DFT results

Calculations on the (0 0 1) surface of stishovite (SiO$_2$) (P4$_2$/mnm) (5.4 Å film) with GGA-PBE yield a conduction band minimum below the vacuum level of 3.75 eV. In the lab, SiO2 (amorphous) shows an electron affinity of 0.9 eV (298 K).
Calculations on the (1 0 0) ordered Sn$_{0.5}$Si$_{0.5}$O$_2$ surface (Pmn2$_1$) (4.5 Å film) with GGA-PBE yield a conduction band minimum below the vacuum level of 6.87 eV.
Calculations on the (1 1 0) 3C-SiC surface (F$\bar{4}$3m) (20.1 Å film, hydrogen-capped) with r2SCAN meta-GGA yield a conduction band minimum below the vacuum level of 3.32 eV.
Calculations on a sheet of 3R-MoS2 (R3m) (1 layer) with RPBE yield a conduction band minimum below the vacuum level of 4.05 eV. Experimentally, MoS2 (P63/mmc) has an electron affinity of 4 eV.